Computed values

We ran B3LYP on CaCd11Zn11BeO24 (#1) and found that its crystal density is 5.85 g cm⁻³ and its energy relative to the most stable decomposition products is 61 meV/atom.
When Ba2CdO3 (#44) is calculated with r2SCAN+rVV10, the crystal density is 6.42 g cm⁻³, the energy relative to the most stable decomposition products is 63 meV/atom and the cohesive energy Ec is 4.66 eV/atom.